Simulation summary

formula & space group & theory & remark & energy of formation [eV per atom] \\
\hline
Ba3YHf2O9 & No. 164 & HSE06 & - & -3.2 \\
PtPdSi2 & No. 11 & r2SCAN+rVV10 & doubtful: it includes the strain energy of another functional's geometry & -0.6 \\
Pb8Se3S3Te2 & F222 & r2SCAN & - & -0.6 \\
MgLaCuAsP & No. 8 & r2SCAN & - & -1.0 \\